monoclinic CoCu2Al4 [Cm, no. 8]
functional: r2SCAN
remark: without LO-TO splitting
highest zone-center phonon: 378 cm-1

ZrOsAs [P31m], P substituting for As (next to 6 Os and 3 Zr), 1 in 9
functional: r2SCAN
substitution energy: -1.0 eV